| formula | symmetry | method | remark | result |
|---|---|---|---|---|
| CuIn$_3$Mg$_3$Pd$_2$ | P$\bar{6}$2m, no. 189 | r2SCAN | metallic, and in good metals electrons carry most of the heat | Pugh's ratio B/G 2.39; speed of longitudinal sound waves 4.30 km/s; S-wave velocity V$_S$ 2.23 km/s; Debye velocity 2.49 km/s; θ$_{Debye}$ 282 K; lower limit of lattice thermal conductivity 0.70 W/mK |
| CsH2SI | Pmma | r²SCAN+rVV10 | - | in-plane effective electron mass m*$_e$,∥ 0.53 m_e; m$_e$* (DOS) 0.52 m_e; effective density of states for electrons at room temperature 9.5e+18 per cm³; energy separation between the two lowest conduction bands 0.48 eV; m$_h$* 1.5 m_e; in-plane effective mass of holes 2.4 m_e |